crystal; space group; system; theory; remark; result
Cr₂VC₂; Cmcm; -; PBE; -; E_f -0.19 eV atom⁻¹
Zn₇S₅Se₂; I-4m2; +3.38% shear, axes [001] and [100]; PBEsol; -; theoretical min. direct gap 1.651 eV
anti-CdCl2-type Cs₂O; -; -; r2SCAN; without LO-TO splitting; highest Γ-point phonon frequency 282 1/cm
Gd₂O₂Se; P-3m1; uniaxial [0001] strain of -3.6%, laterally clamped; PBE; -; "hole effective mass (harmonic mean over directions) 0.678 m0; largest single-site spin moment (m_max) 6.768 μ_B; strain energy 14.33 meV atom⁻¹; uniaxial stress σ (positive in tension) -6.865 GPa"